Crystal, Symmetry, Case, Method, Remark, Result
tetragonal Mn3Ge, I4/mmm, -, r2SCAN+rVV10, not the ground state; doubtful, volume 13.8 Å³/atom
GaPtNb, F-43m, -, DFT-LDA, -, bulk modulus 194 GPa
NiCu3, Pmm2, -, r2SCAN meta-GGA, -, electron-phonon coupling constant λ 0.119; electrons' mean free path at 300 K 24.00 nm
CuNaSe, Cmcm, under an applied pressure of 4 GPa, r2SCAN+D3(BJ)-ATM, -, static permittivity 9.8
AlGa3N2As2, R3m, -, DFT-LDA, doubtful: it includes the strain energy of another functional's geometry, energy of formation -0.27 eV/atom
TaZnGaAl, I-4m2, -, HSE06 hybrid DFT, -, density of states within about 0.2 eV of the Fermi level 0.247 states/eV per atom; mean Fermi velocity 7.388 10⁵ m/s; shear modulus (Hill average) 90.93 GPa; Young's modulus (Hill average) 222.4 GPa; elastic constant C11 224.3 GPa; elastic constant C12 130.6 GPa
CoZnTi4N2, Amm2, -, WC, -, density of states within about 0.4 eV of the Fermi level 0.637 states/eV per atom
KBrCl2, R-3m, -, DFT-LDA, -, volume 36.9 Å³/atom
CuRu2NbMo2, P4mm, -, PET-OMat-S (machine-learned potential), -, lowest optical phonon at the zone centre (negative if imaginary) 86.79 cm⁻¹
Cu6Ge2S, P-62m, -, WC, doubtful: it relaxed to a cell whose proportions differ from the given one's by over 8%, volume 13.1 Å³/atom
Pt5S3Se5Te2, P3m1, under an applied pressure of 6 GPa, r2SCAN+D3(BJ), -, lowest optical phonon at the zone centre (negative if imaginary) 32.26 cm⁻¹
GeSi8C, R3m, under an applied pressure of 4 GPa, r2SCAN meta-GGA, -, lattice constant a 3.679 Å; lattice constant c 45.46 Å; density 2.892 g/cm³; mean distance to the nearest neighbour 2.201 Å; shortest distance from C to its first shell of neighbours 1.900 Å; longest distance from C to its first shell of neighbours 1.900 Å
Al2Sc, P6/mmm, -, r2SCAN meta-GGA, -, "density of states within about 0.2 eV of the Fermi level 0.351 states/eV per atom; mean Fermi velocity 6.106 10⁵ m/s; Drude plasma energy (mean over directions) 4.699 eV; Drude plasma energy (in the basal plane) 3.824 eV; Drude plasma energy (along c) 6.083 eV; resistivity times mean free path, ρλ (mean over directions) 15.91 10⁻¹⁶ Ω m²"
ZrCo2P2, P-3m1, -, r2SCAN meta-GGA, without LO-TO splitting, top optical phonon 406 cm-1
Zr3In, P63/mmc, -, r2SCAN meta-GGA, without LO-TO splitting, top optical phonon 204 cm-1
CdBeGeO4, I-4, -, MS0, -, volume 12.1 Å³/atom